Simulation summary

At the r2SCAN level, Sc3MnC4 (Immm) shows an ωp of 2.56 eV, a vF,rms of 3.51 ×10⁵ m/s, a ρλ of 27.6 ×10⁻¹⁶ Ω m², a smallest principal plasma frequency of 1.29 eV, a highest plasma frequency ωp in any direction of 3.03 eV and a figure of merit ρλ along the optimal transport axis of 19.1 ×10⁻¹⁶ Ω m². At the r2SCAN level, tetragonal La2Zn4GaAl3 (No. 115) shows an ωp of 4.70 eV, a vF,rms of 7.51 ×10⁵ m/s, a ρλ of 17.5 ×10⁻¹⁶ Ω m², a smallest principal plasma frequency of 3.94 eV, a highest plasma frequency ωp in any direction of 5.04 eV and a figure of merit ρλ along the optimal transport axis of 15.8 ×10⁻¹⁶ Ω m². According to r2SCAN, hexagonal Pd5AuSn3 (No. 193) has an ωp of 4.41 eV, a vF,rms of 6.66 ×10⁵ m/s, a ρλ of 18.1 ×10⁻¹⁶ Ω m², a smallest principal plasma frequency of 4.31 eV, a highest plasma frequency ωp in any direction of 4.61 eV and a figure of merit ρλ along the optimal transport axis of 15.5 ×10⁻¹⁶ Ω m². At the r2SCAN level, monoclinic Na2MnVSe4 (No. 10) shows an ωp of 1.27 eV, a vF,rms of 2.01 ×10⁵ m/s, a ρλ of 67.2 ×10⁻¹⁶ Ω m², a smallest principal plasma frequency of 0.78 eV, a highest plasma frequency ωp in any direction of 1.59 eV and a figure of merit ρλ along the optimal transport axis of 45.1 ×10⁻¹⁶ Ω m². According to r2SCAN, orthorhombic LaMgRh (No. 62) has an ωp of 2.48 eV, a vF,rms of 3.17 ×10⁵ m/s, a ρλ of 27.9 ×10⁻¹⁶ Ω m², a smallest principal plasma frequency of 1.92 eV, a highest plasma frequency ωp in any direction of 2.95 eV and a figure of merit ρλ along the optimal transport axis of 19.4 ×10⁻¹⁶ Ω m². According to r2SCAN, Y2Au3Zn4Al (P-4m2) has an ωp of 5.76 eV, a vF,rms of 7.35 ×10⁵ m/s, a ρλ of 11.4 ×10⁻¹⁶ Ω m², a smallest principal plasma frequency of 4.40 eV, a highest plasma frequency ωp in any direction of 6.33 eV and a figure of merit ρλ along the optimal transport axis of 9.48 ×10⁻¹⁶ Ω m². At the r2SCAN level, orthorhombic TiCrMn (No. 74) shows an ωp of 3.73 eV, a vF,rms of 3.60 ×10⁵ m/s, a ρλ of 13.6 ×10⁻¹⁶ Ω m², a smallest principal plasma frequency of 3.41 eV, a highest plasma frequency ωp in any direction of 4.24 eV and a figure of merit ρλ along the optimal transport axis of 10.6 ×10⁻¹⁶ Ω m². According to r2SCAN, tetragonal CaRh2GaSn (No. 129) has an ωp of 3.98 eV, a vF,rms of 4.79 ×10⁵ m/s, a ρλ of 16.9 ×10⁻¹⁶ Ω m², a smallest principal plasma frequency of 3.07 eV, a highest plasma frequency ωp in any direction of 4.36 eV and a figure of merit ρλ along the optimal transport axis of 14.0 ×10⁻¹⁶ Ω m². According to r2SCAN, rhombohedral W2Cr3Mn (No. 166) has an ωp of 2.41 eV, a vF,rms of 1.93 ×10⁵ m/s, a ρλ of 17.9 ×10⁻¹⁶ Ω m², a smallest principal plasma frequency of 2.36 eV, a highest plasma frequency ωp in any direction of 2.43 eV and a figure of merit ρλ along the optimal transport axis of 17.9 ×10⁻¹⁶ Ω m². At the r2SCAN+rVV10 level, RhGeTe4 (C2/m) shows an ωp of 3.93 eV, a vF,rms of 5.97 ×10⁵ m/s, a ρλ of 20.1 ×10⁻¹⁶ Ω m², a smallest principal plasma frequency of 3.28 eV, a highest plasma frequency ωp in any direction of 4.30 eV and a figure of merit ρλ along the optimal transport axis of 17.1 ×10⁻¹⁶ Ω m². According to r2SCAN, tetragonal SrY3Mg4 (No. 123) has an ωp of 3.06 eV, a vF,rms of 3.42 ×10⁵ m/s, a ρλ of 20.0 ×10⁻¹⁶ Ω m², a smallest principal plasma frequency of 2.94 eV, a highest plasma frequency ωp in any direction of 3.29 eV and a figure of merit ρλ along the optimal transport axis of 17.7 ×10⁻¹⁶ Ω m². At the r2SCAN level, CaNi4Sb12 (Im-3) shows an ωp of 3.41 eV, a vF,rms of 3.82 ×10⁵ m/s and a ρλ of 18.1 ×10⁻¹⁶ Ω m². At the r2SCAN level, orthorhombic TaRu2 (No. 65) shows an ωp of 6.31 eV, a vF,rms of 4.88 ×10⁵ m/s, a ρλ of 6.62 ×10⁻¹⁶ Ω m², a smallest principal plasma frequency of 4.54 eV, a highest plasma frequency ωp in any direction of 7.06 eV and a figure of merit ρλ along the optimal transport axis of 5.17 ×10⁻¹⁶ Ω m². According to r2SCAN, SrPd2GeSi (I4mm) has an ωp of 5.35 eV, a vF,rms of 6.32 ×10⁵ m/s, a ρλ of 11.3 ×10⁻¹⁶ Ω m², a smallest principal plasma frequency of 5.24 eV, a highest plasma frequency ωp in any direction of 5.57 eV and a figure of merit ρλ along the optimal transport axis of 10.9 ×10⁻¹⁶ Ω m². According to r2SCAN+rVV10, rhombohedral RbLi2Au2Sb2 (No. 166) has an ωp of 3.78 eV, a vF,rms of 9.12 ×10⁵ m/s, a ρλ of 32.1 ×10⁻¹⁶ Ω m², a smallest principal plasma frequency of 0.23 eV, a highest plasma frequency ωp in any direction of 4.62 eV and a figure of merit ρλ along the optimal transport axis of 21.4 ×10⁻¹⁶ Ω m². According to r2SCAN, orthorhombic Sc4Sb3As (No. 65) has an ωp of 2.32 eV, a vF,rms of 5.96 ×10⁵ m/s, a ρλ of 56.4 ×10⁻¹⁶ Ω m², a smallest principal plasma frequency of 2.15 eV, a highest plasma frequency ωp in any direction of 2.55 eV and a figure of merit ρλ along the optimal transport axis of 47.0 ×10⁻¹⁶ Ω m². At the r2SCAN level, LiSr2Pd4As3 (P-4m2) shows an ωp of 3.37 eV, a vF,rms of 4.45 ×10⁵ m/s, a ρλ of 20.4 ×10⁻¹⁶ Ω m², a smallest principal plasma frequency of 2.72 eV, a highest plasma frequency ωp in any direction of 3.64 eV and a figure of merit ρλ along the optimal transport axis of 16.8 ×10⁻¹⁶ Ω m². According to r2SCAN, monoclinic BaIrIn (No. 14) has an ωp of 2.32 eV, a vF,rms of 3.70 ×10⁵ m/s, a ρλ of 36.6 ×10⁻¹⁶ Ω m², a smallest principal plasma frequency of 1.68 eV, a highest plasma frequency ωp in any direction of 2.94 eV and a figure of merit ρλ along the optimal transport axis of 23.2 ×10⁻¹⁶ Ω m². At the r2SCAN level, orthorhombic SrAg5Al7 (No. 44) shows an ωp of 4.73 eV, a vF,rms of 8.32 ×10⁵ m/s, a ρλ of 18.9 ×10⁻¹⁶ Ω m², a smallest principal plasma frequency of 4.44 eV, a highest plasma frequency ωp in any direction of 5.15 eV and a figure of merit ρλ along the optimal transport axis of 16.3 ×10⁻¹⁶ Ω m². At the r2SCAN level, monoclinic Ba2Co5P4 (No. 12) shows an ωp of 2.26 eV, a vF,rms of 2.71 ×10⁵ m/s, a ρλ of 28.3 ×10⁻¹⁶ Ω m², a smallest principal plasma frequency of 1.18 eV, a highest plasma frequency ωp in any direction of 3.21 eV and a figure of merit ρλ along the optimal transport axis of 14.4 ×10⁻¹⁶ Ω m². According to r2SCAN, cubic In7Sb (No. 225) has an ωp of 6.82 eV, a vF,rms of 10.1 ×10⁵ m/s and a ρλ of 11.7 ×10⁻¹⁶ Ω m². According to r2SCAN, cubic GaCr5Se8 (No. 216) has an ωp of 0.54 eV, a vF,rms of 2.14 ×10⁵ m/s, a ρλ of 563 ×10⁻¹⁶ Ω m² and a transport spin polarization of -76 %. At the r2SCAN level, tetragonal Ni3Ir (No. 139) shows an ωp of 5.24 eV, a vF,rms of 3.26 ×10⁵ m/s, a ρλ of 6.83 ×10⁻¹⁶ Ω m², a smallest principal plasma frequency of 4.01 eV, a highest plasma frequency ωp in any direction of 5.76 eV and a figure of merit ρλ along the optimal transport axis of 5.90 ×10⁻¹⁶ Ω m². At the r2SCAN+U level, Cu2CrTi3(PO4)6 (P1) shows an ωp of 0.25 eV, a vF,rms of 0.26 ×10⁵ m/s, a ρλ of 213 ×10⁻¹⁶ Ω m², a smallest principal plasma frequency of 0.09 eV, a highest plasma frequency ωp in any direction of 0.40 eV and a figure of merit ρλ along the optimal transport axis of 90.9 ×10⁻¹⁶ Ω m². According to r2SCAN, tetragonal V4Mn3Rh (No. 123) has an ωp of 4.26 eV, a vF,rms of 3.30 ×10⁵ m/s, a ρλ of 11.3 ×10⁻¹⁶ Ω m², a smallest principal plasma frequency of 4.15 eV, a highest plasma frequency ωp in any direction of 4.45 eV and a figure of merit ρλ along the optimal transport axis of 10.6 ×10⁻¹⁶ Ω m². According to r2SCAN, orthorhombic CoPt2 (No. 63) has an ωp of 4.66 eV, a vF,rms of 4.00 ×10⁵ m/s, a ρλ of 10.5 ×10⁻¹⁶ Ω m², a smallest principal plasma frequency of 4.53 eV, a highest plasma frequency ωp in any direction of 4.84 eV and a figure of merit ρλ along the optimal transport axis of 9.41 ×10⁻¹⁶ Ω m². According to r2SCAN, monoclinic Y3Cu4Si2 (No. 12) has an ωp of 3.49 eV, a vF,rms of 4.71 ×10⁵ m/s, a ρλ of 21.6 ×10⁻¹⁶ Ω m², a smallest principal plasma frequency of 2.98 eV, a highest plasma frequency ωp in any direction of 3.86 eV and a figure of merit ρλ along the optimal transport axis of 18.8 ×10⁻¹⁶ Ω m². At the r2SCAN level, tetragonal Ca2YSnO (No. 123) shows an ωp of 3.19 eV, a vF,rms of 4.18 ×10⁵ m/s, a ρλ of 21.1 ×10⁻¹⁶ Ω m², a smallest principal plasma frequency of 3.15 eV, a highest plasma frequency ωp in any direction of 3.21 eV and a figure of merit ρλ along the optimal transport axis of 20.3 ×10⁻¹⁶ Ω m². According to r2SCAN, Zr2Pd3Cu (P4mm) has an ωp of 4.00 eV, a vF,rms of 5.83 ×10⁵ m/s, a ρλ of 18.5 ×10⁻¹⁶ Ω m², a smallest principal plasma frequency of 3.32 eV, a highest plasma frequency ωp in any direction of 4.30 eV and a figure of merit ρλ along the optimal transport axis of 15.8 ×10⁻¹⁶ Ω m². At the r2SCAN level, tetragonal MnIr4 (No. 87) shows an ωp of 3.89 eV, a vF,rms of 3.18 ×10⁵ m/s, a ρλ of 11.5 ×10⁻¹⁶ Ω m², a smallest principal plasma frequency of 3.75 eV, a highest plasma frequency ωp in any direction of 4.14 eV and a figure of merit ρλ along the optimal transport axis of 9.68 ×10⁻¹⁶ Ω m². At the r2SCAN level, tetragonal Ti5Co4Zn (No. 123) shows an ωp of 2.57 eV, a vF,rms of 2.32 ×10⁵ m/s, a ρλ of 20.9 ×10⁻¹⁶ Ω m², a smallest principal plasma frequency of 0.61 eV, a highest plasma frequency ωp in any direction of 3.12 eV and a figure of merit ρλ along the optimal transport axis of 14.5 ×10⁻¹⁶ Ω m². At the r2SCAN level, orthorhombic VCoAl (No. 63) shows an ωp of 3.19 eV, a vF,rms of 3.28 ×10⁵ m/s, a ρλ of 17.2 ×10⁻¹⁶ Ω m², a smallest principal plasma frequency of 1.62 eV, a highest plasma frequency ωp in any direction of 4.23 eV and a figure of merit ρλ along the optimal transport axis of 10.4 ×10⁻¹⁶ Ω m².